Calculated properties

According to DFT-r2SCAN, Sc2ZrN2 (space group Immm) has an energy of formation of -1.7 eV/atom.
At the DFT-HSE06 level, BiBa2I (space group R-3m) (remark: doubtful: it includes the strain energy of another functional's geometry) shows an energy of formation of -1.6 eV/atom.
At the DFT-r2SCAN level, ScAgPtZn (space group F-43m) shows an energy of formation of -0.6 eV/atom.
At the rVV10 level, MoReS4 (space group Amm2) shows an energy of formation of -0.7 eV/atom.
At the mBEEF level, WZr2Si2 (space group P4/mbm) shows an energy of formation of -0.7 eV/atom.
According to revTPSS, TaTi2Si2 (space group P4/mbm) has an energy of formation of -0.9 eV/atom.
At the DFT-PBEsol level, ZnRuNa2C6N6 (space group Fm-3m) shows an energy of formation of 0.0 eV/atom.
At the DFT (LDA) level, GaAlB2P4 (space group Amm2) shows an energy of formation of -0.2 eV/atom.
According to DFT-HSE06, TiScB4 (space group P6/mmm) (1/1 SL) (remark: doubtful: it includes the strain energy of another functional's geometry) has an energy of formation of -1.0 eV/atom.
At the BEEF-vdW level, TiRu2Ta (space group Fm-3m) shows an energy of formation of -0.5 eV/atom.
At the rVV10 level, SnAs2Se4 (space group R-3m) shows an energy of formation of -0.2 eV/atom.
At the BEEF-vdW level, NiTiB (space group Cmcm) (remark: doubtful: it includes the strain energy of another functional's geometry) shows an energy of formation of -0.7 eV/atom.